DFT results

r2SCAN+rVV10 predicts that Mo₃S₃Se₂Te (space group P3m1) has a density of states N(E) averaged over approximately E_F ± 0.2 eV of 0.393 states/eV per atom.